DFT results

Calculations on In₂BiSe₄ (P4/nnc, tetragonal) with r2SCAN+rVV10 yield a per-axis rms displacement of Bi atoms from equilibrium at 0 K of 0.038 Å, a per-axis rms displacement of In atoms from equilibrium at 0 K of 0.044 Å and a per-axis rms displacement of Se atoms from equilibrium at 0 K of 0.047 Å.